DFT results

Q: What does DFT-PBEsol give for tetragonal aluminum phosphide (No. 136)?
A: The B$_0$ is 79 GPa.
When AlP (F-43m) is measured, the bulk modulus is 95 GPa.

Q: What does DFT (r2SCAN) give for orthorhombic Ta$_2$VGe$_6$ (No. 21)?
A: The DOS within ~0.2 eV of E$_F$ is 0.425 states/eV per atom.

Task: estimate the MACE-MPA-0+D3(BJ) (machine-learned potential) result for orthorhombic calcium peroxide (No. 63).
Answer: lowest ω$_{opt}$(Γ) (< 0 if imaginary) 96.04 1/cm

Task: estimate the DFT-PBEsol result for monoclinic NiAg$_3$ (No. 12) (remark: doubtful).
Answer: spin polarisation in the vicinity of the Fermi level -20.11 %

Q: What does hybrid DFT (HSE06) give for TaW3 (P4/mmm)?
A: The lowest ω$_{opt}$(Γ) (< 0 if imaginary) is 154.2 1/cm.

Task: estimate the PET-MAD-S 1.6 (machine-learned potential) result for BiTeF (R-3m).
Answer: ΔE$_f$ -1.21 eV per atom

Q: What does DFT (r2SCAN) give for cubic Ca$_4$O$_3$ (No. 215)?
A: The V/N is 21.5 Å³ per atom.

Task: estimate the r²SCAN+rVV10 result for tetragonal BaSrAg (No. 107).
Answer: DOS within ~0.2 eV of E$_F$ 0.995 states/eV per atom

Q: What does DFT (r2SCAN) give for NbNi2Mg (P4/mmm)?
A: The crystal density is 6.535 g/cm3, the average nearest-neighbour interatomic distance is 2.623 angstrom, the cell length a is 3.098 angstrom, the c-axis lattice parameter is 6.210 angstrom and the average distance from the Mg site to its 14 nearest neighbors is 2.946 angstrom.

Task: estimate the PBEsol+D3 result for Cs2SiCl5I (I4mm).
Answer: V/N 30.8 Å³ per atom

Q: What does HSE12s give for hexagonal ZnCdO$_2$ (No. 187)?
A: The calculated band gap is 1.50 eV.

Q: What does DFT-PBEsol give for monoclinic Li$_2$CdThTe$_4$ (No. 10)?
A: The lowest ω$_{opt}$(Γ) (< 0 if imaginary) is 24.58 1/cm.